Computed values

hexagonal GaN [P6_3mc, no. 186], PKA on the N sublattice, wurtzite structure, bonded to 4 Ga, 192-atom cell at 0 K, kicked along [0.19 0.81 -1 0.17], 14° from pointing at a bonded neighbour, on a line that passes 0.5 Å from the Ga atom 1.9 Å ahead, one trajectory after a recoil of 20.6 eV / r²SCAN molecular dynamics / recoil atom kinetic energy after 26.71 fs 2.82 eV / recoil atom kinetic energy after 39.01 fs 1.87 eV / recoil atom kinetic energy after 57.66 fs 0.53 eV / recoil atom kinetic energy after 88.88 fs 0.42 eV / recoil atom kinetic energy after 130.99 fs 0.54 eV / recoil atom kinetic energy after 197 fs 0.07 eV
BN [F-43m], recoiling B atom, bonded to 4 N, 184-atom cell at 0 K, kicked about 3° off [-1-1-1], 68° from pointing at a bonded neighbour, on a line that passes 0.2 Å from the N atom 4.7 Å ahead, one trajectory after a recoil of 61.6 eV / r²SCAN molecular dynamics / recoil atom kinetic energy after 2.04 fs 57.43 eV / recoil atom kinetic energy after 3.07 fs 53.99 eV / recoil atom kinetic energy after 4.5 fs 48.55 eV / recoil atom kinetic energy after 6.78 fs 41.37 eV / recoil atom kinetic energy after 10.09 fs 39.00 eV / recoil atom kinetic energy after 15 fs 0.44 eV
AlF3, PKA on the F sublattice, α-AlF3 structure, bonded to 2 Al, 176-atom cell at 0 K, kicked along [0.86 0.14 -1 0.32], 29° from pointing at a bonded neighbour, on a line that passes 0.9 Å from the Al atom 1.6 Å ahead, one trajectory after a recoil of 29.7 eV / r²SCAN molecular dynamics / recoil atom kinetic energy after 3.24 fs 25.65 eV / recoil atom kinetic energy after 4.55 fs 20.91 eV / recoil atom kinetic energy after 5.93 fs 16.18 eV / recoil atom kinetic energy after 9.13 fs 12.32 eV / recoil atom kinetic energy after 14.03 fs 9.31 eV / recoil atom kinetic energy after 20.87 fs 7.43 eV
HfO2, recoiling O atom, monoclinic baddeleyite structure, axes a < b < c, β = 99°, bonded to 3 Hf, 192-atom cell at 0 K, kicked along [-0.48 0.21 1], 46° from pointing at a bonded neighbour, on a line that passes 1.1 Å from the O atom 2.5 Å ahead, one trajectory after a recoil of 88.7 eV / r²SCAN molecular dynamics (remark: the pseudopotentials are a few % off in the closest collision) / recoil atom kinetic energy after 2.41 fs 83.02 eV / recoil atom kinetic energy after 3.82 fs 76.31 eV / recoil atom kinetic energy after 5.65 fs 72.86 eV / recoil atom kinetic energy after 8.3 fs 60.16 eV / recoil atom kinetic energy after 12.55 fs 42.72 eV / recoil atom kinetic energy after 18.33 fs 52.88 eV